Computed values

| formula | space group | method | remark | result |
|---|---|---|---|---|
| ordered Cd0.5Hg0.5Te0.75S0.25 | P1, no. 1 | r2SCAN+D3(BJ) | doubtful: it includes the strain energy of another functional's geometry | E_f -0.37 eV/atom |
| CsK2Ag3C6 (cesium potassium silver carbide) | C2/m, no. 12 | MACE-MPA-0 (machine-learned potential) | - | lowest zone-center optical phonon frequency (negative if imaginary) 14.64 cm⁻¹ |